## amorphous multicomponent oxide with In, Ga and Zn cations in a mole ratio of 2:3:1, O atom (bonded to 1 In, 1 Ga and 1 Zn; 2.59 Å from the defect) at interstitial H (charge -1; as H on metal; nearest metals Ga at 1.6 Å, In at 2.0 Å, Zn at 3.0 Å, Ga at 3.1 Å and In at 3.5 Å)
LAK on r²SCAN geometries results
remark: such values missed their lab check; a learned potential made the glass; usually not the lowest form at this charge; includes a lasting rearrangement of the glass
quadrupole coupling C_Q of ¹⁷O: 4.19 MHz

## amorphous In-Ga oxide (In:Ga = 2:1), O atom (bonded to 2 In and 1 Ga at 1.88 to 2.13 Å), defect-free, quenched sample 8
r²SCAN with semicore states results
remark: such values missed their lab check; a learned potential made the glass
quadrupole coupling C_Q of ¹⁷O: -3.44 MHz

## a-InGaO (In:Ga = 1:2), O atom (bonded to 3 In and 1 Ga; 2.96 Å from the defect) at an O vacancy holding two H (charge 0; as two H on metals; the missing O was bonded to 2 Ga; nearest metals Ga at 1.7 Å, Ga at 1.9 Å, Ga at 2.6 Å, In at 3.4 Å and In at 3.5 Å)
LAK on r²SCAN geometries results
remark: such values missed their lab check; a learned potential made the glass; includes a lasting rearrangement of the glass
quadrupole coupling C_Q of ¹⁷O: 1.44 MHz

## a-GaZnO (Ga:Zn = 1:2), O atom (bonded to 4 Zn; 3.62 Å from the defect) at interstitial H (charge -1; as H on metal; nearest metals Ga at 1.7 Å, Zn at 1.7 Å, Ga at 2.6 Å, Zn at 2.9 Å and Zn at 3.3 Å)
HSE06 on r²SCAN geometries results
remark: such values missed their lab check; a learned potential made the glass; usually not the lowest form at this charge
quadrupole coupling C_Q of ¹⁷O: -2.55 MHz

## amorphous multicomponent oxide with In, Ga and Zn cations in a mole ratio of 5:1:6, O atom (bonded to 1 In and 3 Zn; 3.65 Å from the defect) at an O vacancy holding one H (charge +1; as H on metal; the missing O was bonded to 2 In and 1 Ga; nearest metals Ga at 1.8 Å, In at 2.5 Å, In at 2.5 Å, Zn at 3.2 Å and In at 3.6 Å)
LAK on r²SCAN geometries results
remark: such values missed their lab check; a learned potential made the glass
quadrupole coupling C_Q of ¹⁷O: 2.90 MHz

## amorphous In-Ga-Zn oxide (In:Ga:Zn = 3:1:1), O atom (bonded to 3 In and 1 Ga; 2.77 Å from the defect) at interstitial H (charge -1; as H on metal; nearest metals Zn at 1.6 Å, In at 2.3 Å, In at 2.6 Å, Zn at 3.7 Å and Ga at 3.7 Å)
HSE06 on r²SCAN geometries results
remark: such values missed their lab check; a learned potential made the glass; usually not the lowest form at this charge; includes a lasting rearrangement of the glass
quadrupole coupling C_Q of ¹⁷O: -1.86 MHz

## amorphous multicomponent oxide with In, Ga and Zn cations in a mole ratio of 3:2:1, O atom (bonded to 2 In and 1 Ga; 3.04 Å from the defect) at an O vacancy holding one H (charge +1; as H on metal; the missing O was bonded to 1 Ga and 3 Zn; nearest metals Ga at 1.8 Å, Zn at 2.1 Å, Zn at 2.4 Å, Zn at 2.5 Å and In at 3.2 Å)
HSE06 on r²SCAN geometries results
remark: such values missed their lab check; a learned potential made the glass
quadrupole coupling C_Q of ¹⁷O: 5.30 MHz

## amorphous multicomponent oxide with In, Ga and Zn cations in a mole ratio of 1:4:1, O atom (bonded to 1 In, 1 Ga and 1 Zn; 3.53 Å from the defect) at an O vacancy holding two H (charge +2; as one H on metal and a hydroxyl; the missing O was bonded to 1 In, 1 Ga and 2 Zn; nearest metals Zn at 1.9 Å, Zn at 2.0 Å, Ga at 2.2 Å, In at 2.4 Å and Ga at 3.5 Å)
HSE06 on r²SCAN geometries results
remark: such values missed their lab check; a learned potential made the glass; the structure isn't a minimum in HSE06
quadrupole coupling C_Q of ¹⁷O: 5.81 MHz

## amorphous In-Ga oxide (In:Ga = 1:1), O atom (bonded to 2 In and 2 Ga at 1.89 to 2.27 Å), defect-free, quenched sample 5
LAK on r²SCAN geometries results
remark: such values missed their lab check; a learned potential made the glass
quadrupole coupling C_Q of ¹⁷O: -3.11 MHz

## amorphous In-Ga-Zn oxide (In:Ga:Zn = 1:3:2), O atom (bonded to 1 In and 2 Ga; to 1 In, 1 Ga and 2 Zn without the defect; 1.59 Å from the defect) at an O vacancy (charge +2; the missing O was bonded to 3 Ga; nearest metals Ga at 1.9 Å, Ga at 2.1 Å, Ga at 2.4 Å, Ga at 3.3 Å and Ga at 3.3 Å)
DFT (r2SCAN) results
remark: such values missed their lab check; a learned potential made the glass; includes a lasting rearrangement of the glass
quadrupole coupling C_Q of ¹⁷O: 5.95 MHz
field-gradient asymmetry η: 0.26

## amorphous multicomponent oxide with In, Ga and Zn cations in a mole ratio of 1:2:1, O atom (bonded to 2 Ga and 1 Zn at 1.83 to 1.93 Å), defect-free, quenched sample 7
LAK on r²SCAN geometries results
remark: such values missed their lab check; a learned potential made the glass
quadrupole coupling C_Q of ¹⁷O: 5.24 MHz

## a-InZnO (In:Zn = 2:1), O atom (bonded to 3 In and 1 Zn; 3.10 Å from the defect) at an O vacancy (charge 0; the missing O was bonded to 2 In and 1 Zn; nearest metals In at 1.5 Å, In at 1.9 Å, Zn at 2.1 Å, Zn at 3.6 Å and In at 3.6 Å)
HSE06 on r²SCAN geometries results
remark: such values missed their lab check; a learned potential made the glass; includes a lasting rearrangement of the glass
quadrupole coupling C_Q of ¹⁷O: 2.80 MHz